a (001)-oriented Zn8(NH2)3(OH)2F11 surface (space group Pm) was studied in r2SCAN meta-GGA, where its surface energy equals 0.2 J m-2.

Within r2SCAN meta-GGA, the (001) surface of Sc2AsS (space group P4/nmm) is found to have a surface energy of 0.7 J m-2.

a (001)-oriented Sr4GeS2 surface (space group I4_1/amd) was studied in r2SCAN meta-GGA, where its surface energy equals 0.7 J m-2.

The (110) surface of Fe2Pt (space group I4/mmm) was studied in r2SCAN meta-GGA, where its surface energy equals 2.0 J m-2.

Within r2SCAN meta-GGA, a (001)-oriented BaCoAl4 surface (space group Pmma) (treated as non-magnetic) is found to have a surface energy of 0.7 J m-2.

Within r2SCAN meta-GGA, a (110)-oriented AcRhSi3 surface (space group Cmmm) is found to have a surface energy of 1.0 J m-2.

a (130)-oriented LiTa4B5 surface (space group Cmcm) was studied in r2SCAN meta-GGA, where its surface energy equals 2.8 J m-2.

Within r2SCAN meta-GGA, the (110) surface of PdSn2 (space group I41/acd) is found to have a surface energy of 0.6 J m-2.

Within r2SCAN meta-GGA, a (100)-oriented La2CuAlO6 surface (space group P2_1/c) is found to have a surface energy of 1.5 J m-2.

Within r2SCAN meta-GGA, a (100)-oriented CsZr2N3 surface (space group I4/mmm) is found to have a surface energy of 1.0 J m-2.

Within DFT (PBEsol), a (10-17)-oriented BaCu2Ga surface (space group R-3m) is found to have a surface energy of 0.9 J m-2.

a (211)-oriented chalcopyrite InGaAs2 surface was studied in r2SCAN meta-GGA, where its surface energy equals 0.8 J m-2.

The (20-21) surface of Zr3Ir3GaSi2 (space group P-62m) was studied in DFT (PBEsol), where its surface energy equals 2.3 J m-2.

Within r2SCAN meta-GGA, the (10-1) surface of Al2W3N6 (space group Cm) (remark: may be polar) is found to have a surface energy of 1.7 J m-2.

Within r2SCAN meta-GGA, a (321)-oriented Ir3CuAl4 surface (space group Im-3m) is found to have a surface energy of 1.9 J m-2.

The (100) surface of CuSiO3 (space group P2/m) was studied in r²SCAN+U+rVV10, where its surface energy equals 0.2 J m-2.

a (201)-oriented BaCa4Te5 surface (space group C2/m) was studied in r²SCAN+rVV10, where its surface energy equals 0.6 J m-2.

Within r²SCAN+U, a (001)-oriented CuAl2O4 surface (space group I4_1/amd) (remark: may be polar) is found to have a surface energy of 1.5 J m-2.

Within r2SCAN meta-GGA, the (110) surface of TlBa6Lu2Ta3O18 (space group C2/m) is found to have a surface energy of 1.1 J m-2.

Within DFT (PBEsol), a (010)-oriented Y3Ni2RhSb3 surface (space group Imm2) (treated as non-magnetic) is found to have a surface energy of 1.3 J m-2.

a (001)-oriented BeGe20Si10N40 surface (space group Pm) was studied in r2SCAN meta-GGA, where its surface energy equals 1.9 J m-2.

The (103) surface of BeSb2O6 (space group P42/mnm) was studied in r2SCAN meta-GGA, where its surface energy equals 1.0 J m-2.

a (0001)-oriented Cd2Al4Cr3Te12 surface (space group P-3m1) was studied in r²SCAN+rVV10, where its surface energy equals 0.3 J m-2.

The (001) surface of Pd4Pt2Au3Bi (space group P4mm) was studied in r²SCAN+rVV10, where its surface energy equals 1.3 J m-2.